First-principles data

- ScGe2SbS5 [P3m1, no. 156]: GLLB-SC calculated smallest direct gap 1.316 eV
- 6H-SiC [P63mc, no. 186], [0001] axis strained by +3%, remaining dimensions unchanged: HSE06 calculated smallest direct gap 4.098 eV; vs measured: unstrained SiC (3C, F-43m): smallest direct gap = 6.0 eV (298 K)